DFT results

| compound | symmetry | method | remark | formation energy per atom [eV per atom] |
|---|---|---|---|---|
| triclinic Nb2AgO6 | P-1 | LDA | doubtful: it includes the strain energy of another functional's geometry | -2.38 |